Calculated properties

Crystal; Symmetry; Case; Method; Remark; Result
monoclinic ZrO2; P21/c; Rh on Zr's site, charge +1, spin 1, about C1 symmetry, nucleus: Zr with 7 O at 2.03 to 2.32 Å, 3.45 Å from the atom with the most spin; r²SCAN on HSE06 geometries; "hardly checked against measurements for such a metal; the isotropic part lacks core polarization; in a test radical the isotropic part was over 25% off the all-electron value"; axial ⁹¹Zr hyperfine coupling b (A∥ = a + 2b) -0.86 MHz
monoclinic gallium sesquioxide; -; pair made of a C-on-O substitution and a Ti-on-Ga substitution, charge 0, spin 1/2, on the Ga site with 6 O at a mean 2.00 Å and the O site with 3 Ga at a mean 1.87 Å, about Cs symmetry, nucleus: Ga with 4 O at 1.83 to 1.87 Å, 3.32 Å from the atom with the most spin, mean of 2 alike; hybrid DFT (HSE06); "this charge is never the stable one; the isotropic part lacks core polarization"; "principal ⁶⁹Ga hyperfine value (smallest in size) -7.02 MHz; principal ⁶⁹Ga hyperfine value (middle in size) -7.85 MHz; principal ⁶⁹Ga hyperfine value (largest in size) -7.99 MHz"
reaction H2O* + O* → 2 OH* on Si-terminated NbSi2(10-12) precovered with 13.7 O per nm²; -; cell cross-section 1.53 nm^2; optB88-vdW//rev-vdW-DF2; "the same calculation in rev-vdW-DF2 missed its lab check on clean surfaces' barriers; the surface itself rearranges; the layer has a lower arrangement that the search missed; the layer rearranges into a higher form than its reference, and a lower one may exist; may include a further rebuilding of the surface; the barrier may be too low, as DFT didn't follow the whole path"; reverse activation barrier from the separately adsorbed products 3.03 eV
N at a regular Si–Si bond near the interface of SiO₂ on Si₀.₇₅Ge₀.₂₅(001) held at the Si lattice constant by strain; -; at a depth of 1.6 Å in the Si₀.₇₅Ge₀.₂₅ from interface 1; TASK; "one site in one model; the defect moves or rebonds away from this site; its rebonding leaves an atom further out short of a bond; the same calculation in HSE06 missed its lab check"; transition level above valence band of Si0.75Ge0.25 (+1/-1) 0.44 eV
bare Co(0001) surface; -; "band of the symmetric Co-Cl stretch of Cl bonded to three Co (mixed with the motion of the slab's own bonds; one mode per cell) at the reacting site after the step MoO2Cl2 → MoO2Cl* + Cl*, supercell cross-section 0.8 nm²"; DFT (PBEsol); "such values missed their lab check in r2SCAN+rVV10; the product may have lower forms"; harmonic wavenumber 313 cm-1
V_O + 2H defect close to the orthorhombic Hf₀.₅Zr₀.₅O₂(100)/amorphous SiO₂ interface; -; 5.7 Å into the a-SiO₂ from interface 1; DFT (r2SCAN); "one site in one model; one charge is only metastable; the passivant doesn't stay bonded at the defect; includes a wider rearrangement of the stack; the same calculation in HSE06 missed its lab check"; "transition level above valence band of orthorhombic Hf0.5Zr0.5O2 (+4/+2) -0.11 eV; transition level above valence band of orthorhombic Hf0.5Zr0.5O2 (+3/+2) -1.14 eV"
aluminium nitride; -; Os-on-Al substitution, charge +2, spin 1/2, about Cs symmetry, nucleus: Al with 4 N at 1.86 to 1.95 Å, 3.24 Å from the atom with the most spin, mean of 2 alike; r²SCAN on HSE06 geometries; the isotropic part lacks core polarization; "isotropic ²⁷Al hyperfine coupling a 9.90 MHz; axial ²⁷Al hyperfine coupling b (A∥ = a + 2b) 1.34 MHz"
amorphous In-Ga-Zn oxide (In:Ga:Zn = 2:3:1); -; "In atom (bonded to 6 O; 3.65 Å from the defect) at an O vacancy (charge 0; the missing O was bonded to 3 In; nearest metals In at 1.8 Å, In at 2.0 Å, In at 2.5 Å, Zn at 3.4 Å and Ga at 3.5 Å)"; DFT (r2SCAN); "such values missed their lab check, which had only other elements; a learned potential made the glass"; "quadrupole coupling C_Q of ¹¹⁵In 122 MHz; field-gradient asymmetry η 0.53"